Simulation summary

* rhombohedral Bi6O8Se [R-3]: HSE06 hybrid DFT calculated minimum direct energy gap 2.967 eV, median optical excitation energy 5.774 eV